* (100)-oriented tetragonal AuCuCs$_2$Br$_6$ surface in I4/mmm, tetragonal, slab thickness = 11.3 Å: PET-OMAD-S+D3(BJ) (machine-learned potential) E$_{surf}$ 0.32 J m⁻²
* (100)-oriented tetragonal Ga$_2$Rh$_2$Y surface in P4/nmm, tetragonal, slab thickness = 4.2 Å: DFT-HSE06 (remark: doubtful: it includes the strain energy of another functional's geometry) E$_{surf}$ 1.42 J m⁻²
* TaMo5 in P-3m1, (10-10) surface, 3.9 Å film: DFT-r2SCAN E$_{surf}$ 3.14 J m⁻²
* (100)-oriented monoclinic Sn$_2$Pb$_2$SeTe$_3$ surface in C2/m, monoclinic, slab thickness = 21.8 Å: PET-MAD-S 1.6 (machine-learned potential) E$_{surf}$ 0.39 J m⁻²
* (010)-oriented orthorhombic ZnCd$_2$S$_2$Te surface in Imm2, orthorhombic, slab thickness = 4.2 Å: HSE12+SOC (remark: doubtful: it includes the strain energy of another functional's geometry) E$_{surf}$ 0.27 J m⁻²
* Ti4AgAl5 in P4/mmm, (110) surface, 4.0 Å film: r2SCAN+D3(BJ) E$_{surf}$ 1.94 J m⁻²
* (100)-oriented tetragonal CoCr$_8$ surface in I4/mmm, tetragonal, slab thickness = 8.4 Å: SevenNet-l3i5 (machine-learned potential) E$_{surf}$ 3.54 J m⁻²
* Pt2Ni3Al5 in P4/mmm, (101) surface, 5.8 Å film: DFT-r2SCAN E$_{surf}$ 2.09 J m⁻²
* (010)-oriented monoclinic Mo$_8$Ti surface in C2/m, monoclinic, slab thickness = 6.6 Å: EAM (force field) E$_{surf}$ 2.07 J m⁻²
* (110)-oriented cubic AlMnCrTi surface in F-43m, cubic, slab thickness = 4.2 Å: optB86b-vdW+SOC (remark: doubtful: it includes the strain energy of another functional's geometry) E$_{surf}$ 2.42 J m⁻²
* (010)-oriented monoclinic ZnNiRh$_4$ surface in C2/m, monoclinic, slab thickness = 3.9 Å: PET-OMat-S (machine-learned potential) E$_{surf}$ 2.28 J m⁻²
* (010)-oriented orthorhombic SnAu$_3$Mg$_2$Sr$_3$ surface in Amm2, orthorhombic, slab thickness = 13.5 Å: DFT-PBEsol E$_{surf}$ 0.84 J m⁻²
* (010)-oriented monoclinic Cd$_2$OS surface in Cm, monoclinic, slab thickness = 9.7 Å: DFT-PBEsol E$_{surf}$ 0.50 J m⁻²
* (110)-oriented tetragonal Au$_2$Ni surface in I4/mmm, tetragonal, slab thickness = 8.0 Å: MACE-MPA-0 (machine-learned potential) E$_{surf}$ 1.14 J m⁻²
* (11-20)-oriented hexagonal NiMg$_2$Si surface in P6$_3$/mmc, hexagonal, slab thickness = 4.1 Å: DFT-HSE06 (remark: doubtful: it includes the strain energy of another functional's geometry) E$_{surf}$ 1.11 J m⁻²
* RbK4F5 in C2/m, (110) surface, 10.8 Å film: DFT (LDA) (remark: doubtful: it includes the strain energy of another functional's geometry) E$_{surf}$ 0.55 J m⁻²
* (111)-oriented cubic In$_2$Ni$_6$N surface in Fm-3m, cubic, slab thickness = 13.0 Å: r2SCAN+rVV10 E$_{surf}$ 1.63 J m⁻²
* (110)-oriented monoclinic InAg$_8$Au$_2$ surface in C2/m, monoclinic, slab thickness = 7.9 Å: DFT-HSE06 (remark: doubtful: it includes the strain energy of another functional's geometry) E$_{surf}$ 0.91 J m⁻²
* (010)-oriented monoclinic ordered Mg$_{0.5}$Hg$_{0.5}$S surface in Cm, monoclinic, slab thickness = 5.7 Å: PET-OMAD-S (machine-learned potential) E$_{surf}$ 0.36 J m⁻²
* (11-20)-oriented rhombohedral AgSrBa$_2$ surface in R3m, rhombohedral, slab thickness = 6.8 Å: DFT (LDA) E$_{surf}$ 0.63 J m⁻²
* (11-20)-oriented hexagonal PbYbLi surface in P-6m2, hexagonal, slab thickness = 9.7 Å: MACE-MPA-0 (machine-learned potential) E$_{surf}$ 0.69 J m⁻²
* (100)-oriented monoclinic Ni$_2$Pt$_6$Nb surface in C2/m, monoclinic, slab thickness = 16.5 Å: MACE-MPA-0 (machine-learned potential) E$_{surf}$ 1.83 J m⁻²
* (010)-oriented monoclinic PbGe$_2$F$_6$ surface in C2/m, monoclinic, slab thickness = 10.4 Å: DFT-r2SCAN E$_{surf}$ 0.06 J m⁻²
* NbPd2Al3 in P4/mmm, (101) surface, 11.3 Å film: MS-PBEl (remark: doubtful: it includes the strain energy of another functional's geometry) E$_{surf}$ 1.91 J m⁻²
* Sc3ZnAl2 in P4/mmm, (110) surface, 7.0 Å film: r2SCAN+rVV10 (remark: doubtful: the cells may differ in a second way, such as a distortion that only some of them made, so their differences needn't come from the stated change) E$_{surf}$ 1.59 J m⁻²
* (10-11)-oriented rhombohedral Cu$_2$Ni$_2$Ru surface in R-3m, rhombohedral, slab thickness = 8.8 Å: DFT (LDA) (remark: doubtful: it includes the strain energy of another functional's geometry) E$_{surf}$ 2.60 J m⁻²
* (100)-oriented monoclinic InYSe$_3$ surface in P2$_1$/m, monoclinic, slab thickness = 13.9 Å: rSCAN (remark: doubtful: it includes the strain energy of another functional's geometry) E$_{surf}$ 0.20 J m⁻²
* RhCoZnSn in F-43m, (110) surface, 6.4 Å film: DFT-HSE06 (remark: doubtful: it includes the strain energy of another functional's geometry) E$_{surf}$ 1.12 J m⁻²
* (110)-oriented cubic GaPtGe surface in F-43m, cubic, slab thickness = 6.3 Å: DFT-r2SCAN E$_{surf}$ 1.03 J m⁻²
* WMoRu6 in P-3m1, (10-11) surface, 8.3 Å film: r2SCAN+SOC (remark: doubtful: it includes the strain energy of another functional's geometry) E$_{surf}$ 3.04 J m⁻²
* (11-20)-oriented hexagonal AlGaTa$_4$C$_2$ surface in P-6m2, hexagonal, slab thickness = 7.7 Å: DFT-HSE06 (remark: doubtful: it includes the strain energy of another functional's geometry) E$_{surf}$ 2.97 J m⁻²
* (100)-oriented tetragonal Ni$_4$CaGe$_6$ surface in I-42m, tetragonal, slab thickness = 9.4 Å: r2SCAN+SOC (remark: doubtful: it includes the strain energy of another functional's geometry) E$_{surf}$ 1.15 J m⁻²